Compound & System & Functional & Remark & Result \\
\hline
the reaction Ir(acac)3(g) + 9/2 CH3CH(CH3)OH(g) → Ir(s) + 9/2 CH3C(CH3)O(g) + 6 CH3CHO(g) + 3/2 C2H4(g) & acac: acetylacetonate & rev-vdW-DF2 & this method missed its lab check, putting depositions too far uphill & reaction energy (electronic) 4.85 eV; Gibbs free energy of reaction at 200 °C and 1 bar partial pressure of each gas -1.90 eV; Gibbs free energy of reaction at 300 °C and 1 bar partial pressure of each gas -3.13 eV; Gibbs free energy of reaction at 400 °C and 1 bar partial pressure of each gas -4.35 eV \\
amorphous In-Ga-Zn-O (In:Ga:Zn = 10:1:1) & In atom (neighbours O at 2.10, 2.11, 2.15, 2.27 and 2.34 Å; H at 1.89 Å; nearest metal Zn at 2.93 Å; 1.89 Å from the defect) at interstitial H (charge -1; as H on metal; nearest metals In at 1.9 Å, In at 1.9 Å, In at 2.4 Å, Zn at 2.7 Å and In at 3.0 Å) & r²SCAN & such values missed their lab check, which had only other elements; a learned potential made the glass; usually not the lowest form at this charge & C_Q (e²qQ/h) of ¹¹⁵In 269 MHz; asymmetry parameter of the nuclear quadrupole interaction 0.34 \\
junction of amorphous HfO2 and amorphous SiO2 between TiN(001) slabs with its oxygen content raised by 1.7 atoms per square nanometer & La on Hf's site (2.9 Å into the amorphous HfO2 from the electrode's outer plane; nearest its centre are La at 0.0 Å, O at 2.2 Å and O at 2.3 Å) in a stack & PBEsol on r2SCAN geometries & atoms' shifts narrowly missed their lab check; one small model of the interface; includes a wider rearrangement of the stack & initial-state contribution to the defect-induced Hf 4f binding-energy shift of an atom 3.5 Å from the defect's center -0.21 eV; mean defect-induced chemical shift of the titanium 2p binding energy (initial state, 2 atoms at 3.5 Å from the defect centre) 0.10 eV; initial-state contribution to the defect-induced Ti 2p binding-energy shift of an atom 3.6 Å from the defect's center 0.13 eV \\
amorphous SiCN:H with a hydrogen content of 39 at.% (simulation cell Si36N22C28H54) & reaction Si-C + H2S → Si-SH + H-C of one molecule with one Si-C bond, at one 1.89 Å bond picked for a low transition state and for a low product, with the attacked Si bonded to 1 H, 1 N and 2 C, and the leaving C to 1 H and 3 Si at angles of 90°, 110° and 146° to the bond & r2SCAN+rVV10 & the glass is a bond-switching model; rough, as the saddle's unstable mode wasn't resolved & ΔE_ZPE at the TS (vs. free gas + empty glass) 0.06 eV \\